Simulation summary

[PBEsol, with HSE06's band energies] cubic Ba1 Bi1 Hg1 Na1 (#216), carriers: holes (remark: not converged): size of the Seebeck coefficient with 10¹⁸ holes per cm³, by that model = 550 μV/K
[PBEsol, with HSE06's band energies] rhombohedral aluminium carbide: size of the Seebeck coefficient with 10¹⁸ holes per cm³, by that model = 620 μV/K, holes' density-of-states mass on HSE06's bands = 3.82 mₑ, weighted hole mobility = 160 cm²/(V s)
[PBEsol, with HSE06's band energies] GeSi7C8 (C2): size of the Seebeck coefficient with 10¹⁸ holes per cm³, by that model = 570 μV/K, holes' density-of-states mass on HSE06's bands = 2.69 mₑ, weighted electron mobility, the mobility times the density-of-states mass to the power 3/2 = 870 cm²/(V s), weighted hole mobility, the mobility times the density-of-states mass to the power 3/2 = 1100 cm²/(V s), ambipolar mobility = 444 cm²/(V s)
[PBEsol, with HSE06's band energies] orthorhombic Sb1 Sc1 Te3 (#62): size of the Seebeck coefficient with 10¹⁸ holes per cm³, by that model = 430 μV/K, holes' density-of-states mass on HSE06's bands = 0.98 mₑ